With DFT-LDA, we obtain for a two-dimensional (2D) nanosheet of WNbTe4 (strained +1% along both in-plane axes) a work function of 5.10 eV.
Calculations on a two-dimensional (2D) nanosheet of ordered InSbSe0.5STe1.5 (lattice fixed to that of Bi2Sb2SeS2Te3) with DFT-LDA yield a work function of 5.61 eV.
With PW91, we obtain for a two-dimensional (2D) nanosheet of MoVS4 (uniaxially strained in-plane by -1.6%, normal to a shortest lattice vector) a work function of 5.89 eV.
With PW91, we obtain for a two-dimensional (2D) nanosheet of ordered NbSe0.5Te1.5 (uniaxially strained by +1.6% along a shortest lattice vector) a work function of 5.15 eV.